crystal, symmetry, functional, calculated bandgap [eV]
ScNi5, "Cmmm, No. 65", SCAN, 0.00